Ta<sub>2</sub>Pb<sub>2</sub>CGe<sub>3</sub> in Pmm2 by r2SCAN meta-GGA -> ρ 8.437 g/cc, mean nearest-neighbour distance 2.460 angstrom, cell parameter a 3.134 angstrom, b 4.587 angstrom, unit cell dimension c 13.78 angstrom, average of the 4 shortest interatomic distances from the Ta site 2.432 angstrom
CsRbLiAlH<sub>6</sub> in P3m1 by r2SCAN meta-GGA -> ρ 2.768 g/cc, mean nearest-neighbour distance 2.038 angstrom, cell parameter a 6.039 angstrom, unit cell dimension c 4.907 angstrom, mean Rb–neighbor distance (18 nearest neighbors) 3.320 angstrom, mean Cs–neighbor distance (18 nearest neighbors) 3.322 angstrom